Task: estimate the DFT (r2SCAN) result for the (015) facet of CrFe4 [Fmmm].
Answer: surface energy σ 2.32 J m-2

Q: What does hybrid DFT (HSE06) give for Bi2SiO5 [Cmc21]?
A: The computed electronic band gap is 4.06 eV.

Q: What does DFT (r2SCAN) give for BaCu2Se2 [I4/mmm]?
A: The bulk modulus K is 62 GPa.

Q: What does r2SCAN+rVV10 give for the (131) facet of Mg3O8V2 [Cmce]?
A: The surface energy σ is 1.15 J m-2.

Task: estimate the r2SCAN+rVV10 result for AuCd2GaS2Se2 [Cm].
Answer: density 6.17 g/cm^3, decomposition energy ΔE_d (compound minus competing phases) 146 meV per atom and E_coh 3.14 eV per atom

Q: What does r2SCAN+rVV10 give for Zr2TiO6 [Pbcn]?
A: The bulk modulus K is 195 GPa.

Q: What does DFT (r2SCAN) give for Nb48SbSi15 [P1]?
A: The volume per atom is 17.2 Å^3/atom.

Task: estimate the r2SCAN+rVV10 result for CInZr2 MAX phase.
Answer: bulk modulus K 130 GPa
Experimentally, it has a bulk modulus of 127 GPa (MAX phase).